| Crystal | Symmetry | Method | Adsorption energy of intact H2 (r²SCAN) [eV] |
|---|---|---|---|
| (100)-oriented CuGa5O8 surface | F-43m, No. 216 | DFT (r2SCAN) | -0.20 |